DFT results

Q: What does HISS give for the yttrium aluminum oxide Y3AlO (space group Pm-3m, cubic)?
A: The calculated band gap E_g is 0.0 eV.

Q: What does DFT (r2SCAN) give for the calcium tantalum oxide Ca2TaO3 (space group C2/m, monoclinic) (remark: doubtful: a missing or small moment may come from starting with too little spin, or none)?
A: The calculated band gap E_g is 0.0 eV.

Task: estimate the HSE12s result for Tl4SbBi3 (space group P-43m, cubic) (on the lattice of In4SbBi3).
Answer: calculated band gap E_g 0.0 eV

Q: What does optB86b-vdW give for Sc6CoNi3Zn2 (space group I4mm)?
A: The calculated band gap E_g is 0.0 eV.

Task: estimate the optB88-vdW result for Y3TaN4 (space group Cmmm) (on the lattice of Sc3TaN4).
Answer: calculated band gap E_g 0.0 eV

Q: What does M06-HF give for ordered SnP0.5As0.5 (space group R3m, rhombohedral)?
A: The calculated band gap E_g is 5.4 eV.

Task: estimate the DFT (LDA) result for RaPbSeO6 (space group P312, trigonal).
Answer: calculated band gap E_g 1.4 eV

Q: What does DSH give for the indium gallium phosphide InGa2P3 (space group Cmc2_1, orthorhombic) (-1.2% biaxial strain in the (100) plane)?
A: The calculated band gap E_g is 2.2 eV.

Q: What does HSE12s give for SrCa2Al intermetallic (space group P4/mmm, tetragonal)?
A: The calculated band gap E_g is 0.0 eV.

Task: estimate the BEEF-vdW result for LiInMn2Sn2 (space group Imma).
Answer: calculated band gap E_g 0.0 eV

Task: estimate the GLLB-SC result for SrSeS (space group Cmcm, orthorhombic).
Answer: calculated band gap E_g 1.6 eV

Q: What does rev-vdW-DF2 give for Al2SSe2 (space group C2/m, monoclinic)?
A: The calculated band gap E_g is 1.9 eV.

Q: What does SOGGA give for Ca2In4S5O3 (space group Cm)?
A: The calculated band gap E_g is 1.0 eV.

Q: What does hybrid DFT (HSE06) give for ordered AlP0.5Sb0.5 (space group P-4m2, tetragonal)?
A: The calculated band gap E_g is 1.2 eV.

Q: What does DFT (r2SCAN) give for La2AsN (space group P4/mmm, tetragonal) (remark: doubtful: so small a gap may close between the k-points)?
A: The calculated band gap E_g is 0.0 eV.

Task: estimate the optB88-vdW result for ordered InP0.75Sb0.25 (space group Amm2, orthorhombic) (+1.5% biaxial strain in the (100) plane).
Answer: calculated band gap E_g 0.0 eV